Simulation summary

Co4Si in #87, spins up-up-down by LDA (remark: doubtful) -> net magnetization 0.01 μB per atom
CdOsF6 in #148 by PBEsol -> spin polarisation near the Fermi level -100 %, largest local spin magnetic moment μ_spin 0.985 μB
MgLa2CoO6 in R-3 by r2SCAN -> lattice parameter along the a axis 5.473 Å, unit cell dimension c 13.16 Å, ρ 6.668 g cm⁻³, average nearest-neighbour interatomic distance 2.003 Å, shortest Co–X distance (X in the first shell) 1.872 Å, maximum distance from Co to its first-shell neighbors 1.872 Å
LaNi3PtGa6 in Amm2 by r2SCAN -> computed electronic band gap 0.00 eV
CuW8 in #139 by MACE-MPA-0 (machine-learned potential) -> lowest zone-centre optic mode frequency (negative when imaginary) 78.26 cm⁻¹
ordered ZrSi2.5Ge1.5C2 in #160, at 1 GPa by r2SCAN -> lattice parameter along the a axis 3.201 Å, unit cell dimension c 74.48 Å, ρ 4.439 g cm⁻³, average nearest-neighbour interatomic distance 2.089 Å, average distance from the Zr site to its first coordination shell 2.163 Å
Co2Ni3Pt5Cu6 in #1, P1 order with 62% unlike pairs by HSE06 -> computed electronic band gap 0.00 eV
CsPF4 in C2 by PBEsol -> volume per atom 20.8 Å^3/atom